1. BN, C_i diffusion, zinc-blende, doubly positive: hybrid DFT (HSE06) (remark: this method missed its lab check) three-dimensional diffusion barrier 1.58 eV
2. monoclinic WTe2 (C2/m, monoclinic): r2SCAN+rVV10 geometric thickness of one layer (without vdW radii) 4.15 angstrom, bulk interlayer spacing 7.22 angstrom, shortest distance between atoms in adjacent layers 4.06 angstrom
3. orthorhombic La3InO6 (Cmc21, orthorhombic), (010)-oriented surface, terminated by 2 O over O and 3 La, from the bulk band edges: hybrid DFT (HSE06) electron affinity 2.6 eV
4. cubic Ca6SnO8 (Fm-3m, cubic), nitrogen substitutional on oxygen (N_O), site 24e at 0.22 0 0: hybrid DFT (HSE06) (0/-) acceptor level above the valence band 2.56 eV, (0/-) acceptor level below the conduction band 2.34 eV
5. cubic Cu7Al (Fm-3m, cubic), (110)-oriented surface, terminated by 4 Cu over Cu3Al and, on the other side, terminated by Cu3Al over 4 Cu: DFT (r2SCAN) average surface energy 1.79 J m⁻², average of the principal surface stresses (mean of both faces, tension positive) 1.6 N/m
6. orthorhombic BaSi2O2N2 (Pbcn, orthorhombic), (100)-oriented surface, terminated by a half-occupied layer of Ba over O: DFT (r2SCAN) vertical relaxation of surface barium (negative towards the centre of the slab) -0.60 angstrom
7. SrTa2O6 (Pnma), neutral O vacancy, site 8d at 0.02 0.53 0.28, O-rich: DFT (r2SCAN) formation energy without structural relaxation 6.56 eV, total moment difference (final − initial) 0.0 μB
8. orthorhombic Ba2MgBiSb (Cmc21, orthorhombic), carbon substitutional on antimony (C_Sb), in the growth that favours it most: r2SCAN+rVV10 with HSE06 band edges formation energy ΔEf with the Fermi level at the center of the bandgap 3.57 eV
9. hexagonal PtTe2 (P63mc, hexagonal): r2SCAN+rVV10 exfoliation energy per unit area 24.4 meV/Å², exfoliation energy 113 meV atom⁻¹, ionization potential of the 2D sheet 4.91 eV
10. IrNb3S8 (C2/c), (001) surface, ending in S over 2 S: r2SCAN+rVV10 vertical relaxation of surface sulfur (negative towards the centre of the slab) 0.01 angstrom
11. Ba3ZnON2 (P4/mmm), Ba on Zn's site: r2SCAN with HSE06 band edges unpaired-electron count n_unp at a net charge of +1 1, unpaired-electron count n_unp at a net charge of 0 0.00
12. Al2SiO5 (Pnnm), interstitial Al, in the growth that favours it most: r2SCAN with HSE06 band edges (remark: further charges may be stable) E_f(q = +3, EF = E_VBM) -5.93 eV, E_f(q = +2, EF = E_VBM) -3.65 eV, E_f(q = +1, EF = E_VBM) -0.07 eV
13. Ti2Ge3Si (C2221), dilute B solute on Si's site: DFT (r2SCAN) dissolution enthalpy under solute-saturated conditions 2.55 eV, volume change -5.8 Å³ per solute atom
14. LaMgRh (Pnma), (101) surface, ending in Mg over Rh: DFT (r2SCAN) vertical relaxation of surface magnesium (negative towards the centre of the slab) -0.05 angstrom
15. 4H-SiC (P63mc, hexagonal), gallium substitutional on silicon complexed with a vacant silicon site (Ga_Si–Va_Si): hybrid DFT (HSE06) (remark: Ga_Si–v_Si(-4) may not be converged; Ga_Si–v_Si can rearrange into a lower defect) (3-/4-) transition level above the valence band 3.03 eV, (3-/4-) transition level below the conduction band 0.11 eV
16. tetragonal BaAgSF (P4/nmm, tetragonal), barium-on-silver antisite defect (Ba_Ag): r2SCAN with HSE06 band edges (remark: further charges may be stable) unpaired-electron count n_unp at a net charge of +1 0.00, unpaired-electron count n_unp at a net charge of 0 1